{"formula": "FeNi5Al2", "sg": "P4/mmm", "xc": "DFT-r2SCAN", "enthalpy of formation [eV/atom]": -0.4}